DFT results

## monoclinic Cs4RhO4(0 1 0) surface (C2/m), film thickness 13.2 Å
mBEEF results
largest single-site spin moment (m_max): 1.613 μB

## Li2ZnGeSe4 (Pc), Cd substituting for Li (site 1 of 2), 1 in 8
DFT (r2SCAN) results
a: 6.646 Å
lattice constant b: 6.960 Å
cell length c: 10.58 Å
mean distance between the dopant and its 4 nearest neighbours: 2.669 Å
per-atom volume change ΔV/V_0: 1.677 %

## monoclinic Ga3P2As(0 1 0) surface (Cc), film thickness 11.7 Å
HISS results
ionization potential (IP): 5.90 eV

## tetragonal Mg2Rh2Al (P4/mbm)
DFT (r2SCAN) results
a: 6.300 Å
cell length c: 4.125 Å

## cubic NaAg3ZrS4 (P-43m)
DFT (r2SCAN) results
m_e*: 0.35 m_e

## Ge2Sb4STe7 (Cm), neutral Sb vacancy (site 2 of 4), 42-atom cell, from the pure elements
r2SCAN+rVV10 results
remark: doubtful: it includes the strain energy of another functional's geometry
formation enthalpy: 1.24 eV

## monoclinic Hf3Zr2S9Te (Cm)
HSE06+D3 results
cell volume per atom: 24.1 Å³/atom

## rhombohedral Na3LuCl6 (R-3), point defect Cl_{i}^{×}, periodic cell with 30 atoms
hybrid DFT (HSE06) results
remark: doubtful: the cells may differ in a second way, such as a distortion that only some of them made, so their differences needn't come from the stated change
calculated largest energy gap near the Fermi level: 4.090 eV
calculated energy gap between occupied and unoccupied states: 2.246 eV

## tetragonal Ba5Au2Ga (I4/mcm), point defect V_{Ba}^{×} (8-fold site), periodic cell with 32 atoms
hybrid DFT (HSE06) results
average DOS within approximately ±0.4 eV of the Fermi level: 0.799 states/eV per atom

## tetragonal Sc5AuCu4 (P4/mmm)
PET-OMAD-S (machine-learned potential) results
cell volume per atom: 17.0 Å³/atom

## LaCu2Zn2 (I4/mmm), neutral Zn-on-La antisite, 25-atom cell
DFT (PBEsol) results
average DOS within approximately ±0.4 eV of the Fermi level: 0.564 states/eV per atom

## CrB-type NbB, point defect Pt_{Nb}, substituted fraction x = 1/14
OFR2 results
average DOS within approximately ±0.4 eV of the Fermi level: 0.314 states/eV per atom

## monoclinic KAsF6(0 1 0) surface (C2/m), film thickness 11.5 Å
hybrid DFT (HSE06) results
surface energy σ: 0.06 J/m^2

## matlockite-type BaFI(1 0 0) surface, film thickness 4.6 Å
BLYP results
ionization potential (IP): 6.16 eV

## tetragonal SrTe3(1 0 0) surface (P-42_1m), film thickness 15.5 Å
DFT (LDA) results
remark: doubtful: it includes the strain energy of another functional's geometry
surface energy σ: 0.28 J/m^2

## rhombohedral RbNbCl6(11-20) surface (R-3m), film thickness 9.6 Å
hybrid DFT (HSE06) results
ionization potential (IP): 8.31 eV

## wolframite-type ScNbO4 (P2/c), Ta substituting for Sc, 1 in 4
PBEsol+DMFT results
largest screened d-shell local moment in the paramagnetic phase: 0.847 μB
max. instantaneous d moment: 1.498 μB

## tetragonal SrTe2 (I4/mcm), point defect V_{Sr}^{×}, 48-atom cell, Te-rich growth conditions
r2SCAN+D4 results
formation enthalpy: 0.83 eV

## NbCu2 (P6/mmm), (11-20) surface, 8.5 Å film
HSE12s+SOC results
remark: doubtful: it includes the strain energy of another functional's geometry
surface energy σ: 2.18 J/m^2

## cubic ZrPtZn2 (F-43m), point defect Ag_{Zn} (next to 4 Pt and 4 Zn), substituted fraction x = 1/16
BEEF-vdW results
average DOS within approximately ±0.4 eV of the Fermi level: 0.455 states/eV per atom

## orthorhombic YNbN2O(0 1 0) surface (Pmc2_1), film thickness 12.3 Å
hybrid DFT (HSE06) results
calculated band-gap energy: 2.95 eV

## trigonal CsTiO6I(11-20) surface (P312), film thickness 7.8 Å
DFT (PBEsol) results
electron affinity χ: 5.58 eV

## W3Ga (Pm-3n), Al substituting for Ga, 1 in 8
SevenNet-0 (machine-learned potential) results
substitutional energy: -0.50 eV

## tetragonal InGaSn2 (P4/mmm), point defect Tl_{In}, substituted fraction x = 1/8
DFT (LDA) results
remark: doubtful: the cells may differ in a second way, such as a distortion that only some of them made, so their differences needn't come from the stated change
average DOS within approximately ±0.4 eV of the Fermi level: 0.482 states/eV per atom

## In5Te2SeS2 (R-3m), (11-20) surface, 6.2 Å film
r2SCAN+SOC results
average DOS within approximately ±0.2 eV of the Fermi level: 0.175 states/eV per atom

## Zn2In2S5, point defect V_{Zn}^{×} (site 1 of 2) in a sheet, 36-atom supercell, referenced to the pure elements
AM05 results
remark: doubtful: it includes the strain energy of another functional's geometry
formation enthalpy: 1.91 eV

## TiWN2 (P3m1), neutral Ti-on-W antisite (site 1 of 2), 32-atom cell
r2SCAN+SOC results
average DOS within approximately ±0.4 eV of the Fermi level: 0.529 states/eV per atom

## cubic YGa3(1 1 1) surface (Pm-3m), film thickness 7.3 Å
DFT (PBEsol) results
surface energy σ: 1.12 J/m^2

## monoclinic In4Al3AsSb6 (Cm)
PBE0-1/3 results
calculated largest energy gap near the Fermi level: 2.181 eV
calculated energy gap between occupied and unoccupied states: 2.181 eV

## Sb2Te3 (P-3m1), sheet, 2 layers
optB88-vdW results
electron affinity χ: 4.60 eV

## monoclinic Sr2CuAgZn (Cm)
DFT (PBEsol) results
average DOS within approximately ±0.4 eV of the Fermi level: 0.567 states/eV per atom
G_Hill: 15.82 GPa
Young's modulus E in the Hill approximation: 41.47 GPa
excess enthalpy over a mechanical mixture of Immm Sr2Cu2Zn and Immm Sr2Ag2Zn: 7.653 meV atom⁻¹
Poisson's ratio (Hill): 0.311
isotropic aggregate V_P: 3.213 km/s

## monoclinic Ba3Zn2P4(0 1 0) surface (C2/m), film thickness 6.5 Å
r2SCAN+D3(BJ)-ATM results
remark: doubtful: the cells may differ in a second way, such as a distortion that only some of them made, so their differences needn't come from the stated change
electron affinity χ: 2.76 eV